Computed values

[DFT-r2SCAN] BaPtIn6 (P4/mmm): bare plasma frequency ω_pl = 4.75 eV, root-mean-square Fermi velocity = 8.88 ×10⁵ m/s, λ × ρ_0 = 19.9 ×10⁻¹⁶ Ω m², lowest plasma frequency ω_p = 3.32 eV, ħω_p (max) = 5.33 eV, ρ_0λ along the best axis = 15.9 ×10⁻¹⁶ Ω m²
[DFT-r2SCAN] AlZr4N2S (P-6m2): minimum zirconium–nitrogen bond distance d_min = 2.27 Å, minimum zirconium–sulfur bond distance d_min = 2.65 Å, minimum aluminum–zirconium bond distance d_min = 2.99 Å
[DFT-r2SCAN] La4Sn2P (C2/m): 5p orbital population per Sn atom (occupied states) = 2.9, centroid of the occupied Sn 5p PDOS (E_F = 0) = -1.75 eV, 3p orbital population per P atom (occupied states) = 3.7, centroid of the occupied P 3p PDOS (E_F = 0) = -2.72 eV
[DFT-r2SCAN] Zr6Co2Ir (Immm): average QTAIM atomic volume of Zr = 16.9 Å^3, average QTAIM atomic volume of Co = 19.1 Å^3, average QTAIM atomic volume of Ir = 30.8 Å^3